Simulation summary

According to HSE06 (partly with r2SCAN force constants) + T-matrix and Boltzmann transport, an As dopant on a Zn site (As$_\text{Zn}$) in GaInZnO$_{4}$ [R3m, rhombohedral] (ordered model, charge +3, no free-carrier scattering, 1e20 defects/cm³) (remark: the same calculation in r2SCAN missed its lab check on dopants that give free carriers; the defect's scattering is probably a little low; the real, disordered material conducts heat much less well) has a mean phonon-defect scattering rate from the force-constant change alone (0.5 THz) of 0.16 ns⁻¹, a mean phonon-defect scattering rate from the force-constant change alone (1 THz) of 3.0 ns⁻¹, a mean phonon-defect scattering rate from the force-constant change alone (1.5 THz) of 24 ns⁻¹, a mean phonon-defect scattering rate from the force-constant change alone (2 THz) of 120 ns⁻¹, a mean phonon-defect scattering rate from the force-constant change alone (3 THz) of 89 ns⁻¹ and a mean phonon-defect scattering rate from the force-constant change alone (4 THz) of 120 ns⁻¹. At the r2SCAN with HSE06 band edges level, Cr on Si's site in alpha-quartz SiO2 [P3221] (remark: a charge may not be stable; this method missed its lab check) shows a lowest stable charge of -2 e.